Computed values

| Formula | Case | Functional | Remark | Decadic logarithm of the rate per available site in 1/s, from the gas phase over the barrier, at 1 Torr and 400 °C | Decadic logarithm of the rate per available site in 1/s, from the gas phase over the barrier, at 1 Torr and 600 °C | Decadic logarithm of the rate per available site in 1/s, from the gas phase over the barrier, at 1 Torr and 800 °C | Decadic logarithm of the rate per available site in 1/s, from the gas phase over the barrier, at 1 Torr and 1000 °C |
|---|---|---|---|---|---|---|---|
| clean Si(001)-2×1 | reaction Si3H8(g) → Si3H7* + H* (dissociative adsorption) at neighbouring atoms of two dimers in one row (bare Si and bare Si), 2.36 nm² cell | transition-state theory on RPBE//r2SCAN+rVV10 | r2SCAN+rVV10 missed its lab check on barriers | -3.4 | -2.5 | -1.9 | -1.4 |